{"compound": "Ni-segregated Cu(111)/3C-SiC(-1-1-1) coincidence interface, C-terminated", "system": "most stable solute position, Γ = 1/0.72 atoms/nm², 13:9 interface supercell, twisted by 13.9°, SiC lattice strained -1.4% and -1.4%", "method": "r2SCAN meta-GGA", "remark": "an idealized interface, with no sites tried inside the SiC", "closest Ni-Cu separation at the solute atom [angstrom]": 2.47, "Ni solute charge from Bader analysis [e]": -0.10, "m_Hirshfeld of the Ni solute [μ_B]": 0.00, "V_Voronoi of the Ni solute [Å³]": 11.2}